- InGaZnO4 in a low-density amorphous state at 4.75 g/cm³, O atom (bonded to 2 In and 2 Zn; 2.79 Å from the defect) at an O vacancy holding one H (charge -1; as H on metal; the missing O was bonded to 2 In and 1 Ga; nearest metals Ga at 1.7 Å, In at 1.9 Å, Ga at 3.3 Å, Zn at 3.6 Å and In at 3.7 Å): HSE06 on r2SCAN geometries (remark: such values missed their lab check; a learned potential made the glass; it may ionize in a larger cell; metals trap two of the electrons, and in HSE06 such forms are almost never as stable as charge +1; the sign means little, as η is near 1) quadrupole coupling C_Q of ¹⁷O -2.86 MHz